Calculated properties

Crystal, Symmetry, System, Method, Remark, Result
a bilayer of GaSe-type In2SSe (S-In-In-Se from the bottom) sliding from AbbA BaaB to AbbA CbbC stacking, -, "sites lettered from the bottom, anions in capitals", HSE06-D3(BJ) on r2SCAN+rVV10 geometries, not checked against measurements, change in the electrostatic potential rise from the vacuum below to the vacuum above 22.4 mV; out-of-plane 2D switchable polarisation (magnitude of ΔP_z/2) 0.099 pC/m
F-decorated N vacancy close to the interface of Si2N2O on Si(001), -, "located in Si, interface 1 at a distance of 0.2 Å", hybrid DFT (HSE06), one site in one model; the defect moves or rebonds away from this site; not checked against measurements, "F binding energy (positive if bound) relative to interstitial F 3.3 Å into amorphous Si2N2O, Fermi level at the VBM of Si 2.32 eV; E_b,F (positive if bound) w.r.t. interstitial F 3.3 Å into amorphous Si2N2O at mid-gap E_F of Si 2.22 eV"
ligand loss from Al(CH3CH(CH2)CH3)2Cl* to give Al(CH3CH(CH2)CH3)Cl* and CH3CH(CH2)CH3* on aluminum/ruthenium-terminated RuAl(110), -, -, r2SCAN+rVV10//rev-vdW-DF2, the same calculation in rev-vdW-DF2 missed its lab check; the slab's lower magnetic state isn't used, activation barrier relative to the adsorbed reactant 0.25 eV; transition-state energy relative to the gas-phase reactant -2.71 eV
α-quartz GeO2, P3121, "complex of F on the O site and F on the O site, charge +1, spin 1/2, about C1 symmetry, nucleus: O with 2 Ge at 1.74 to 1.76 Å, 3.07 Å from the atom with the most spin", hybrid DFT (HSE06), this charge is never the stable one, Fermi contact hyperfine coupling a_iso of ¹⁷O -16.1 MHz; ¹⁷O anisotropic HFCC A_aniso (A∥ = A_iso + 2A_aniso) -2.95 MHz; eQV_zz/h at the ¹⁷O nucleus -7.44 MHz; quadrupole asymmetry parameter 0.55; site spin magnetisation (Voronoi-cell integration) 0.027 electrons; PAW-sphere s spin population of the atom 0.002 electrons
H-capped Si(110) with H bonded 1:1 to the top-layer Si atoms, -, "surface Si atom (bonded to 3 Si, and to O of the adsorbate; 0.2 Å above the adsorbate-free surface's top heavy atom) beside reacted RuO4 (split into HO3Ru (with H from the slab, on Si) and O (on Si)), adsorbed at an areal density of 0.80/nm²", r2SCAN+rVV10, other products may be lower, shortest Si–Si bond 2.36 Å; length of the longest silicon–silicon bond 2.53 Å; distance from surface Si to the bonded O atom of the adsorbate 1.61 Å
rutile TiO2, P42/mnm, "Ru on Ti's site, charge +3, spin 1/2, about Cs symmetry, nucleus: O with 1 Ru at 1.84 Å and 2 Ti at 2.11 to 2.14 Å, 1.84 Å from the atom with the most spin, mean of 4 alike", PBEsol on HSE06 geometries, -, Fermi contact hyperfine coupling a_iso of ¹⁷O -0.77 MHz; ¹⁷O anisotropic HFCC A_aniso (A∥ = A_iso + 2A_aniso) -14.4 MHz; eQV_zz/h at the ¹⁷O nucleus -3.08 MHz; site spin magnetisation (Voronoi-cell integration) 0.080 electrons
a-InGaZnO4 at a low density of 5.24 g/cm³, -, "O atom (neighbours Ga at 1.88 Å (which has 4 O), Ga at 1.96 Å (3 O), Zn at 2.02 Å (4 O), Zn at 2.20 Å (4 O); 3.05 Å from the defect) at an O vacancy holding one H (charge 0; as H on metal; the missing O was bonded to 2 Ga and 1 Zn; nearest metals Zn at 1.6 Å, Ga at 1.9 Å, Ga at 2.7 Å, Zn at 2.8 Å and Zn at 3.6 Å)", LAK on r2SCAN geometries, a learned potential made the glass; this form is never the stable one in HSE06, integrated s spin density within the atom's PAW sphere 0.007 electrons; p-orbital spin population in the atom's PAW sphere 0.051 electrons
an N vacancy with added 2 H near the interface of Si3N4 on the polar faces of Al0.25Ga0.75N, -, "1.4 Å into the Al0.25Ga0.75N from interface 1, the metal face, (0001), of Al0.25Ga0.75N against Si3N4", hybrid DFT (HSE06), one site in one model; not checked against measurements, binding energy (positive if bound) relative to 2 separate atoms of interstitial H 5.8 Å into the Al0.25Ga0.75N (Fermi level at the CBM of Al0.25Ga0.75N) 1.40 eV
WO3 in non-crystalline form, -, "one Ar atom, bottleneck of one cell, d(center–nearest atom) = 2.92 Å in the unperturbed host, guest–host d_min = 2.99 Å for Ar···O", r2SCAN+rVV10, "not checked against measurements; a learned potential made the glass; its cells are open ones, with large voids", "percolation barrier for permeation through the glass, measured from the free gas -0.09 eV; diffusion activation energy E_D (maximum along the most favourable pathway through the glass, measured from the most stable site) 0.17 eV; zero-point contribution to the permeation barrier 0.01 eV"
the gas-phase oxidative addition Pt(CH2CHCH2)2 + SiH4 → PtH(CH2CHCH2)2(SiH3), -, -, ωB97M-V//ωB97X-D3(BJ), this method missed its lab check on transition metals' reaction enthalpies, reaction enthalpy ΔH_r (298 K) -12.0 kJ mol⁻¹; Gibbs free energy of reaction at 100 °C and 1 bar 37.1 kJ mol⁻¹; Gibbs free energy of reaction at 200 °C and 1 bar 50.6 kJ mol⁻¹; Gibbs free energy of reaction at 300 °C and 1 bar 64.0 kJ mol⁻¹; Gibbs free energy of reaction at 400 °C and 1 bar 77.2 kJ mol⁻¹
gallium vacancy near the interface of HfO2 with the (0001) surface of GaN, -, "d = 0.9 Å from interface 1 into GaN, (0001) Ga-face of GaN abutting HfO2, NN: 3 N + 1 O", HISS, one site in one model; includes a wider rearrangement of the stack; the same calculation in HSE06 missed its lab check, defect effective U parameter centered on charge state -1 0.44 eV
bare (111)-oriented bixbyite In2O3 surface, -, "etch step ClF3(g) → ClF2 (on 1 In and 1 O) + F (on 2 In) (ClF3 breaking its Cl-F bond), 1.78 nm² supercell", r2SCAN+rVV10, -, "outward dipole moment of the cell with the products adsorbed, relative to the unreacted surface -0.09 e Å"
α-cristobalite SiO2(101) surface with 4.9 single silanol groups per nm², -, "band of the Si-O stretch of OH bonded to Si (mixed with the motion of the slab's own bonds; the higher in wavenumber of 2 such; 2 modes per cell) at the reacting site after the step O-SiMe3* + ZrCl4 → O-ZrCl3* + SiMe3Cl (earlier: SiMe3(NMe2) binds at O-H and loses NMe2 as HNMe2), 1.6 nm² supercell", r2SCAN+rVV10, such values missed their lab check in r2SCAN+rVV10; the product may have lower forms, mean harmonic wavenumber weighted by IR intensity 983 1/cm; harmonic frequency of the deuterated isotopologue (D replacing H) 960 1/cm
GaF3(01-12) at its fivefold site, -, "reaction Ga* + 3 F* + 3 Htfac(g) → Ga vacancy + Ga(tfac)3(g) + 3 HF(g) (tfac = trifluoroacetylacetonate) at a top Ga atom (originally bonded to 5 F), 2.01 nm² cell", RPBE//r2SCAN+rVV10, r2SCAN+rVV10 missed its lab check on which materials etch, net reaction energy per atom removed 2.10 eV
"*N2O → *NO + *N on (CH3)3CN*-precovered Mo(110), 2.9 (CH3)3CN* nm⁻²", -, 1.75 nm² surface supercell, harmonic transition-state theory on rev-vdW-DF2, this method missed its lab check on clean surfaces' barriers; an adsorbed state may be short-lived; it may split as it lands, log10 of the forward rate coefficient in s⁻¹ at 200 °C 12.9; log10 of the forward rate coefficient in s⁻¹ at 300 °C 12.9; log10 of the forward rate coefficient in s⁻¹ at 400 °C 12.9
Si–H bond-breaking reaction of silicon with HF in aqueous media (cluster model: SiH(SiH3)2–H), -, "4 additional explicit water molecules, 1 M etchant, associative mechanism", ωB97M-V/SMD//B3LYP-D4, this method missed its lab check, reactant complex (RC) electronic energy relative to infinitely separated reactants -21.5 kJ mol⁻¹; electronic energy ΔE of the addition intermediate referenced to the free reactants 22.1 kJ mol⁻¹; electronic energy of the second transition state relative to the separated reactants (Si-H breaks and 2 H transfers) 41.1 kJ/mol; E_el(product complex) − E_el(separated reactants) -67.8 kJ mol⁻¹